Simulation summary

Nd2CuGa3 [P6/mmm] by r2SCAN meta-GGA => crystal density 7.20 g/cm^3, energy above the convex hull of competing phases 13 meV/atom, Fermi-level density of states 0.64 per eV per atom
TaMoC2 [P63/mmc] by DFT (PBEsol) => crystal density 11.90 g/cm^3, energy above the convex hull of competing phases 109 meV/atom, Fermi-level density of states 0.47 per eV per atom
Bi₃Sr₆O [Fmm2, No. 42] by r2SCAN meta-GGA => crystal density 5.66 g/cm^3, energy above the convex hull of competing phases 8 meV/atom, cohesive energy 3.52 eV per atom
Pt₈Ca [I4/mmm, No. 139] by r2SCAN meta-GGA => crystal density 18.55 g/cm^3, energy above the convex hull of competing phases 142 meV/atom, cohesive energy 5.53 eV per atom, Fermi-level density of states 1.08 per eV per atom
UAgCs₂Br₆ [I4/m, No. 87] by r2SCAN+rVV10 => crystal density 5.01 g/cm^3, energy above the convex hull of competing phases 87 meV/atom, cohesive energy 3.60 eV per atom
InNaS₂ [R3̄m, No. 166] by r2SCAN+rVV10 => crystal density 4.06 g/cm^3, energy above the convex hull of competing phases -81 meV/atom, cohesive energy 3.60 eV per atom
InScTeO₆ [P321, No. 150] by r2SCAN meta-GGA => crystal density 5.84 g/cm^3, energy above the convex hull of competing phases -2 meV/atom, cohesive energy 5.00 eV per atom
Al₂₇Pt₉Y₄ [C2/m, No. 12] by r2SCAN meta-GGA => crystal density 6.83 g/cm^3, energy above the convex hull of competing phases 67 meV/atom, cohesive energy 4.97 eV per atom, Fermi-level density of states 0.15 per eV per atom
InTe₃ [P4/nmm, No. 129] by r2SCAN+rVV10 => crystal density 6.62 g/cm^3, energy above the convex hull of competing phases 82 meV/atom, cohesive energy 2.73 eV per atom, Fermi-level density of states 0.26 per eV per atom
SnCu₂Cs₂S₄ [Fddd, No. 70] by r2SCAN meta-GGA => crystal density 3.95 g/cm^3, energy above the convex hull of competing phases 8 meV/atom, cohesive energy 3.54 eV per atom
Sc₂GeTe [R3̄m, No. 166] by r2SCAN meta-GGA => crystal density 5.15 g/cm^3, energy above the convex hull of competing phases 20 meV/atom, cohesive energy 4.73 eV per atom, Fermi-level density of states 0.13 per eV per atom
Zr₃HfLiNaN₆ [P3₁12, No. 151] by r2SCAN meta-GGA => crystal density 6.55 g/cm^3, energy above the convex hull of competing phases 54 meV/atom, cohesive energy 6.19 eV per atom
Cd3Sb2I6 [P-3m1] by r2SCAN+rVV10 => crystal density 5.66 g/cm^3, energy above the convex hull of competing phases 20 meV/atom, cohesive energy 2.23 eV per atom
Y₁₀O₂₁ [P1, No. 1] by r2SCAN+rVV10 => crystal density 5.23 g/cm^3, energy above the convex hull of competing phases 39 meV/atom, cohesive energy 6.48 eV per atom
Ga₃Si₆N₁₁ [P6̄2m, No. 189] by r2SCAN meta-GGA => crystal density 3.59 g/cm^3, energy above the convex hull of competing phases 172 meV/atom, cohesive energy 5.38 eV per atom
AgRuMn₂ [P4/mmm, No. 123] by r2SCAN meta-GGA => crystal density 8.89 g/cm^3, energy above the convex hull of competing phases 33 meV/atom, cohesive energy 3.98 eV per atom, Fermi-level density of states 0.59 per eV per atom
Sc6Ru6Ga17 [Fm-3m] by r2SCAN meta-GGA => crystal density 7.20 g/cm^3, energy above the convex hull of competing phases 27 meV/atom, cohesive energy 4.39 eV per atom, Fermi-level density of states 0.34 per eV per atom
CaAuBF₁₀ [P3, No. 143] by r2SCAN+rVV10 => crystal density 3.69 g/cm^3, energy above the convex hull of competing phases 40 meV/atom, cohesive energy 4.04 eV per atom
chromium silicon telluride (CrSiTe₃) [R3̄, No. 148] by r2SCAN+rVV10 => crystal density 5.51 g/cm^3, energy above the convex hull of competing phases -51 meV/atom, cohesive energy 3.54 eV per atom; vs lab value: density 5.621 g/cm³ (hexagonal, calculated from X-ray cell)
MnAs₂O₄ [C2, No. 5] by r2SCAN+U => crystal density 4.10 g/cm^3, energy above the convex hull of competing phases -31 meV/atom
Mo₆Nb₂HgP₄Se₈ [P6̄m2, No. 187], ISPIN = 1 by r2SCAN+rVV10 => crystal density 6.20 g/cm^3, cohesive energy 4.83 eV per atom
Co₂MoHfSi₂ [Pmc2₁, No. 26] by r2SCAN+rVV10 => crystal density 9.45 g/cm^3, energy above the convex hull of competing phases -22 meV/atom, cohesive energy 6.04 eV per atom, Fermi-level density of states 0.08 per eV per atom
Ir₂Ba₃O₉ [P6₃/mmc, No. 194] by r2SCAN meta-GGA => crystal density 7.30 g/cm^3, energy above the convex hull of competing phases 35 meV/atom, cohesive energy 5.16 eV per atom
V₄CoLiO₈ [R3̄m, No. 166] by r2SCAN meta-GGA => crystal density 4.65 g/cm^3, energy above the convex hull of competing phases 14 meV/atom, cohesive energy 5.85 eV per atom, Fermi-level density of states 0.38 per eV per atom